{"formula": "[Sn(C₂H₄NO₂)₂] (solvent: water)", "case": "pyramidal, with the ion at the apex, singlet, ligand bound by 2 amine N and 2 carboxyl O; ligand, in any protonation state: glycinate", "xc": "B3LYP-D4/C-PCM with 12 explicit outer waters", "mean bond length from Sn to the ligand's carboxyl O [Å]": 2.229, "mean bond length from Sn to the ligand's amine N [Å]": 2.437, "number of hydrogen bonds donated to the outer waters": 3, "number of hydrogen bonds accepted from the outer waters": 3}
{"formula": "amorphous Ga-Zn oxide (Ga:Zn = 1:1)", "case": "Zn atom (bonded to 4 O; 3.15 Å from the defect) at an O vacancy holding one H (charge +1; as H on metal; the missing O was bonded to 2 Ga and 2 Zn; nearest metals Ga at 1.8 Å, Ga at 2.1 Å, Zn at 2.4 Å, Zn at 2.4 Å and Zn at 3.5 Å)", "xc": "r²SCAN", "remark": "not checked against measurements; a learned potential made the glass; without the cell's charged background, about 0.2 eV higher per unit of positive charge; with the core hole its sign may differ", "initial-state Zn 1s binding-energy shift (relative to its element's mean in the defect-free film) [eV]": -0.32, "initial-state Zn 1s binding-energy shift (relative to the same atom without the defect) [eV]": 0.01}
{"formula": "gallium(III) nitride (GaN)", "case": "As–P complex (As_N–P_N), charge +1, spin 1/2, about C1 symmetry, nucleus: Ga with 3 N at 1.92 to 1.93 Å and 1 P at 2.28 Å, 5.04 Å from the atom with the most spin", "xc": "DD-PBE0 on HSE06 geometries", "quadrupole coupling eQVzz/h of ⁶⁹Ga [MHz]": 23.1, "net spin on the atom (in its Voronoi cell) [electrons]": 0.054}
{"formula": "bare α-quartz SiO2(0001), closed by siloxane bridges", "case": "band of the antisymmetric Hf-N stretch of N bonded to two C and Hf (mixed with the rock of CH3 bonded to C; 2 modes per cell) at the reacting site after the step Hf(NEtMe)4 → Hf(NEtMe)3* + NEtMe*, 1.4 nm² cell", "xc": "r2SCAN+rVV10", "remark": "such values missed their lab check in r2SCAN+rVV10; the product may have lower forms", "harmonic wavenumber (intensity-weighted mean) [cm-1]": 564, "harmonic wavenumber with D in place of H [cm-1]": 489}
{"formula": "gaseous VH(NHMe)3⁻", "case": "triplet, anion of: hydridotris(methylamido)vanadium", "xc": "ωB97X-D3(BJ)", "largest N-V-N angle [degrees]": 123}
{"formula": "gallium(III) arsenide (GaAs)", "case": "interstitial Cr (Crᵢ), 1 × 10^20 defects per cm^3, each with charge +1 and 5 unpaired electrons, no phonon scattering by free carriers", "xc": "HSE06 (partly with r2SCAN force constants) + T-matrix and Boltzmann transport", "remark": "the same calculation in r2SCAN missed its lab check on dopants that give free carriers; the defect's scattering is probably a little low; leaves out scattering by the defect's spin or reorientation", "lattice thermal conductivity at 200 K [W/(m K)]": 40.2, "lattice thermal conductivity at 400 K [W/(m K)]": 22.5, "lattice thermal conductivity at 600 K [W/(m K)]": 15.6}
{"formula": "interstitial Ni in amorphous Hf₂Si₂O₅N₂", "case": "q = +2 e, Fermi level in mid-gap, arithmetic mean over the global-minimum sites of the cells", "xc": "r²SCAN", "remark": "not checked against measurements; a learned potential made the glass", "solution energy (against bulk Ni) [eV]": 1.41, "solution energy (against a free Ni atom) [eV]": -3.18}
{"formula": "a-InGaZnO₄ with OH coverage of 6.9 nm⁻²", "case": "Sn atom (in Br2HOSn; bonded to O and 2 Br, and to 3 O of the surface) of the adsorbed product of the step O-SnBr3* + H2O → O-SnBr2(OH)* + HBr (earlier: SnBr4 binds at O-H and loses Br as HBr), θ = 0.86 nm⁻²", "xc": "PBEsol ΔSCF on r2SCAN+rVV10 geometries", "remark": "its lab check passed, but had no case like this; one small patch, and a learned potential made the glass; the surface is metastable, as it has a lower form; its calibration, in a metal, may not carry over; the product may have lower forms", "core-level Sn 3d5/2 binding energy (from the vacuum level of the adsorbate-free surface, calibrated to one measured line) [eV]": 491.54}
{"formula": "HfSiO4", "sg": "I41/amd", "case": "La on Hf's site next to a vacancy of O, charge -2, spin 1/2, about Cs symmetry, nucleus: O with 1 Si at 1.72 Å and 2 Hf at 2.07 to 2.19 Å, 4.34 Å from the atom with the most spin, mean of 2 alike", "xc": "HSE06", "principal ¹⁷O hyperfine value (smallest in size) [MHz]": -20.5, "principal ¹⁷O hyperfine value (middle in size) [MHz]": -21.0, "principal ¹⁷O hyperfine value (largest in size) [MHz]": -28.0, "core-polarization part of the isotropic ¹⁷O hyperfine coupling [MHz]": 1.25}
{"formula": "ordered Hf₀.₅Zr₀.₅O₂", "sg": "Pc", "case": "Al–La complex (Al_Hf–La_Hf), polar orthorhombic phase, Hf and Zr in alternate (001) planes, charge -1, spin 1/2, about C1 symmetry, nucleus: Zr with 7 O at 2.02 to 2.28 Å, 2.28 Å from the atom with the most spin", "xc": "PBEsol on HSE06 geometries", "remark": "this charge is never the stable one", "quadrupole coupling eQVzz/h of ⁹¹Zr [MHz]": -33.1, "net spin on the atom (in its Voronoi cell) [electrons]": -0.006}
{"formula": "amorphous SiOCN with 11% H (modelled as Si40O40N18C10H14)", "case": "reaction Si-C + H2S → Si-SH + H-C of one molecule with one Si-C bond, at one 1.88 Å bond picked as typical, with the attacked Si bonded to 2 O, 1 N and 1 C, and the leaving C to 2 H and 2 Si at angles of 106°, 106° and 129° to the bond", "xc": "PBE0-D3(BJ) on r2SCAN+rVV10 geometries", "remark": "barely checked against measurements; the glass is a bond-switching model; probably about 0.2 eV too low, to judge by coupled cluster on molecules", "transition-state energy (relative to the free gas and the empty glass) [eV]": 2.40, "activation barrier (from the molecule's lowest state beside the bond) [eV]": 2.03}
{"formula": "Al diffusion along the Σ13 (510)[001] symmetric tilt grain boundary in bcc Mo", "xc": "GGA-PBEsol", "remark": "the same calculation in r2SCAN missed its lab check", "migration barrier of the pair of substitutional Al and a vacancy on Mo sites (along [1-50]) [eV]": 3.15, "migration barrier of the Al interstitial or interstitialcy (along [001]) [eV]": 1.77}
{"formula": "reactant complex of the gas-phase ligand exchange WOF4 + SiH3N(CH3)2 → WO(N(CH3)2)F3 + SiH3F", "case": "spin multiplicity 1", "xc": "ωB97X-D3(BJ)", "entropy at 298 K and 1 bar relative to the separated reactants [J/(mol K)]": -189.8, "total Hirshfeld charge on the first reactant's atoms [e]": -0.15}
{"formula": "cubic iridium (Ir)", "sg": "Fm3̄m", "case": "cleavage through a sheet of W on Ir sites in the (111) plane, 1 W per 4 primitive in-plane unit cells (planar density 3.91 × 10¹⁴ cm⁻²), electrically neutral cell, fracture plane between layers initially 2.22 Å apart", "xc": "r²SCAN", "traction (at a rigid opening of 0.25 Å) [GPa]": 38.4, "traction (at a rigid opening of 0.45 Å) [GPa]": 44.6, "traction (at a rigid opening of 0.65 Å) [GPa]": 41.3, "traction (at a rigid opening of 0.9 Å) [GPa]": 32.8, "traction (at a rigid opening of 1.4 Å) [GPa]": 16.6, "traction (at a rigid opening of 2.2 Å) [GPa]": 4.59}
{"formula": "the aqueous oxidation of the Ge-H bond of Ge(SiH3)3-H (a cluster model of SiGe) by H2O2 with F⁻", "case": "3 further explicit waters, etchant at 1 mol/L, its parts already together, one-step oxidation", "xc": "ωB97M-V/SMD//B3LYP-D4", "remark": "this method missed its lab check; B3LYP-D4 and ωB97M-V disagree, so the saddle may be misplaced; probably too high, as this functional overestimates saddles with a long O-O bond; ωB97M-V's barriers for Ge and SiGe are far above those from measured etch rates", "gas-phase electronic part of the Gibbs energy barrier at 25 °C [kJ/mol]": 109.3, "continuum solvation part of the Gibbs energy barrier at 25 °C [kJ/mol]": 10.9, "zero-point part of the Gibbs energy barrier at 25 °C [kJ/mol]": -9.1, "thermal enthalpy part of the Gibbs energy barrier at 25 °C [kJ/mol]": 4.3, "entropic (-TΔS) part of the Gibbs energy barrier at 25 °C [kJ/mol]": 41.1}
{"formula": "reaction cyclo[CH(Si)CHCHCHCH]* → (Cp)* + Si* on Mo/Si-terminated tetragonal MoSi2(110)", "xc": "harmonic transition-state theory on rev-vdW-DF2", "remark": "this method missed its lab check on barriers", "log10 of the forward rate constant in s⁻¹ (200 °C)": 9.8, "log10 of the forward rate constant in s⁻¹ (300 °C)": 10.4, "log10 of the forward rate constant in s⁻¹ (400 °C)": 10.8, "log10 of the backward rate constant in s⁻¹ (300 °C, per site at unit coverages)": 8.3}
{"formula": "Si-site vacancy in the interface region of SiO₂ on a 4H-SiC(11̄00) substrate", "case": "1.0 Å deep in the 4H-SiC at interface 1, bonded to 3 C atoms and 1 O atoms", "xc": "HISS", "remark": "one site in one model; includes a wider rearrangement of the stack; its rebonding leaves an atom further out short of a bond; not converged with the cell's size; the same calculation in HSE06 missed its lab check", "effective correlation energy U (charge -3) [eV]": -0.23}
{"formula": "hydroxylated bixbyite In2O3(111), with 3.4 bridging OH per nm²", "case": "reaction OH* + NH3 → NH2* + H2O (surface group's replacement), 1.78 nm² cell", "xc": "transition-state theory on HSE06-D3(BJ)//r2SCAN+rVV10", "remark": "not checked against measurements; the barrier may be largely the molecule's release from another site; the products lie above the transition state", "log10 of the rate of crossing the barrier in s⁻¹ (from the gas at 1 Torr, per free site, 200 °C)": 2.6, "log10 of the rate of crossing the barrier in s⁻¹ (from the gas at 1 Torr, per free site, 300 °C)": 2.5, "log10 of the rate of crossing the barrier in s⁻¹ (from the gas at 1 Torr, per free site, 400 °C)": 2.4, "log10 of the rate constant of crossing the barrier in s⁻¹ (from the adsorbed state, 100 °C)": 0.1, "log10 of the rate constant of crossing the barrier in s⁻¹ (from the adsorbed state, 200 °C)": 2.8, "log10 of the rate constant of crossing the barrier in s⁻¹ (from the adsorbed state, 300 °C)": 4.5}
{"formula": "wurtzite ZnO(101̄0) face after fluorination to 11.9 F atoms per nm²", "case": "Cl atom (bonded to 2 Zn of the surface) of reacted SiHCl3 (split into Cl2HSi (on O) and Cl (on Zn)), θ = 0.75 nm⁻²", "xc": "HSE06 ΔSCF on r2SCAN+rVV10 geometries", "remark": "not checked against measurements; the surface is metastable, as it has a lower form; other products may be lower", "core-level Cl 2p3/2 binding-energy shift (relative to Cl bonded to Si in gaseous SiHCl3) [eV]": -0.84}
{"formula": "reaction HfCl₄* + SiH₃* → HfCl₃* + SiH₃Cl* on Si-terminated HfSi(210) (axes b < c < a)", "xc": "r2SCAN+rVV10//rev-vdW-DF2", "remark": "this method puts whole depositions too far uphill", "reaction energy (each species adsorbed separately) [eV]": 0.53}
{"formula": "diffusion of the Ti vacancy along the coincidence interface of C54 TiSi2(001) with Si-terminated 3C-SiC(111)", "case": "10.7° twist, 3:7 matching of 2D unit cells, 1.6% and 1% strain on the SiC side, axes a, b, c in order of increasing length", "xc": "GGA-PBEsol", "remark": "the same calculation in r2SCAN missed its lab check; an idealized interface", "migration barrier (along [110]) [eV]": 3.26, "migration barrier (in the plane, perpendicular to [110]) [eV]": 2.36, "migration barrier in the easiest direction minus the bulk's [eV]": -1.49, "migration barrier in the easiest direction minus the bulk's, plus the segregation energy [eV]": -3.46}
{"formula": "amorphous In-Ga-Zn oxide (In:Ga:Zn = 5:1:6)", "case": "O atom (of a hydroxyl; neighbours Zn at 1.94 Å (which has 4 O), Zn at 1.95 Å (3 O); H at 0.976 Å; 0.98 Å from the defect) at interstitial H (charge -1; as a hydroxyl; nearest metals Zn at 2.5 Å, Zn at 2.6 Å, Ga at 2.6 Å, Zn at 2.7 Å and Zn at 3.0 Å)", "xc": "r2SCAN ΔSCF", "remark": "a learned potential made the glass; it may ionize in a larger cell; metals trap two of the electrons, and in HSE06 such forms are almost never as stable as charge +1; includes a lasting rearrangement of the glass; without the cell's charged background, about 0.2 eV higher per unit of positive charge", "core-level O 1s binding-energy shift (relative to its element's mean in the defect-free film) [eV]": 0.51}
{"formula": "magnesia (MgO)", "case": "Fe at the Mg position (Fe_Mg), Q = 0, S = 2, pseudo-C2h symmetry", "xc": "PBEsol on HSE06 geometries", "net spin on all the Fe atoms [electrons]": 3.53, "net spin on all the Mg atoms [electrons]": 0.03, "net spin on all the O atoms [electrons]": 0.44}
{"formula": "Si–Si bond of the Si cluster Si(SiH₃)₂F–SiH₃ oxidized by aqueous H₂O₂ in the presence of F⁻", "case": "1 mol dm⁻³ preassociated etchant, 3 further water molecules treated explicitly, oxidation in more than one elementary step", "xc": "LC-ωPBE-D3(BJ)/SMD//B3LYP-D4", "remark": "this method missed its lab check", "Gibbs energy of the reactant complex relative to the separated reactants (25 °C) [kJ/mol]": 2.3, "Gibbs energy of the first transition state relative to the separated reactants (Si-O forms and H transfer, 25 °C) [kJ/mol]": 27.3, "Gibbs energy of the intermediate relative to the separated reactants (adduct, 25 °C) [kJ/mol]": 25.4, "Gibbs energy of the second transition state relative to the separated reactants (Si-O forms, Si-Si breaks, O-O breaks and 2 H transfers, 25 °C) [kJ/mol]": 66.0, "Gibbs energy of the product complex relative to the separated reactants (25 °C) [kJ/mol]": -510.6}